First-principles data

Calculations on interstitial H near SiO₂ on the (0001) and (000-1) faces of 4H-SiC (3.1 Å into the amorphous SiO₂ from interface 2, the C face, (000-1), of 4H-SiC against SiO₂, bonded to 1 O at charge +1, bonded to 1 O at charge -1) with HSE06 (remark: one site in one model; its rebonding leaves an atom further out short of a bond; the H stays a proton, with its electrons on the stack's own atoms; this method missed its lab check) yield a transition level above valence band of amorphous SiO2 (0/-1) of 4.16 eV and a transition level below conduction band of amorphous SiO2 (0/-1) of 3.31 eV.